Computed values

## F₆Rb₂Zr (space group P-3m1, #164)
r²SCAN results
rigidity modulus: 15 GPa
Young's modulus: 37 GPa

## In₂MgSe₄ (space group Cmcm, #63)
r2SCAN+rVV10 results
calculated density: 4.71 g/cm³
cohesive energy Ec: 3.43 eV/atom

## B₂F₂O₃Sr (space group P2₁/c, #14)
r²SCAN results
calculated density: 4.10 g/cm³
formation energy ΔEcp relative to the most competing phases: 8 meV per atom
cohesive energy Ec: 6.25 eV/atom

## IrO₄Rb₃ (space group Pmn2₁, #31)
GGA-PBE results
maximum local magnetic moment: 0.65 μ_B
saturation magnetic polarisation Js: 0.00 T
energy gain of the FM state over the most stable alternative spin configuration: -3 meV per magnetic atom